{"formula": "polar orthorhombic (Pca21) Hf0.5Zr0.5O2 with Lu on 12.5% of the cation sites and Nb on 12.5% of the cation sites", "case": "no applied stress, one SQS realization with cell contents Hf12Zr12Lu4Nb4O64", "xc": "HSE06 on r2SCAN+rVV10 geometries", "remark": "not checked against measurements", "theoretical band gap (counting any defect levels) [eV]": 4.53}
{"formula": "In-doped wurtzite Al0.83Sc0.17N with In on 12.5% of cation sites", "case": "zero external stress, single Al34Sc8In6N48 SQS cell, concerted ferroelectric switching via layered hexagonal geometry", "xc": "HSE06 on r2SCAN+rVV10 geometries", "theoretical band gap (at the transition state) [eV]": 3.38}
{"formula": "180° domain wall parallel to (10-10) in GaN (wurtzite, P6_3mc)", "case": "IDB* boundary on {10-10}, +3% equibiaxial strain ⊥ c", "xc": "r2SCAN+rVV10", "remark": "not checked against measurements; small changes of the gap are unreliable", "theoretical band gap (of a single domain, on the supercell's k-mesh) [eV]": 1.98, "theoretical band gap (with the walls, on the supercell's k-mesh) [eV]": 1.94, "VBM position relative to the single-domain VBM [eV]": 0.04, "CBM relative to the single-domain CBM [eV]": 0.00}
{"formula": "α-PbO2-type TiO2 with 2 Al for Ti and 1 O vacancy in 16 formula units", "case": "one quasi-random cell, stress-free, space group P1", "xc": "HSE06 on r2SCAN+rVV10 geometries", "remark": "not checked against measurements; the α-PbO2-type cell's phonons weren't tested", "theoretical band gap [eV]": 4.21}
{"formula": "La–Gd co-doped polar o-phase HfO2 (Pca2_1) with La on 6.25% and Gd on 6.25% of cation sites, compensated by vacancies on 3.12% of O sites", "case": "no applied stress, one SQS realization with cell contents Hf28La2Gd2O62", "xc": "HSE06 hybrid DFT", "remark": "not checked against measurements; the polar phase is strongly distorted; 4f levels left out", "theoretical band gap (counting any defect levels) [eV]": 5.43}
{"formula": "Pca2₁ Hf0.5Zr0.5O2 with 6.25% Ge on the cation sites", "case": "(001)-oriented film at 0% epitaxial strain, biaxial, one Hf15Zr15Ge2O64 special quasirandom structure, uniform switching in which polar layers become spacers and vice versa", "xc": "HSE06 on r2SCAN+rVV10 geometries", "theoretical band gap (at the transition state) [eV]": 5.81}
{"formula": "tetragonal P42/nmc Hf0.5Zr0.5O2 with Ca substituting 6.25% of the cation sites and charge-compensating vacancies on 3.12% of the O sites", "case": "in-plane lattice fixed to the polar phase's (001) plane at -2% biaxial strain, most stable orientation of this phase, one Hf15Zr15Ca2O62 special quasirandom structure", "xc": "HSE06 on r2SCAN+rVV10 geometries", "remark": "not checked against measurements; the tetragonal cell is distorted, and is tetragonal only on average", "theoretical band gap (counting any defect levels) [eV]": 5.52}
{"formula": "zb-Al0.83Sc0.17N:Y with Y on 16.7% of cation sites", "case": "no applied stress, one SQS realization with cell contents Al32Sc8Y8N48", "xc": "HSE06 on r2SCAN+rVV10 geometries", "remark": "this method missed its lab check", "theoretical band gap (counting any defect levels) [eV]": 3.81}